Simulation summary

## tetragonal SnZrO3 (P4mm)
DFT-PBEsol results
orientationally averaged effective hole mass (harmonic average): 0.502 m_e
ω_max(Γ) of the simulation cell: 800.9 cm-1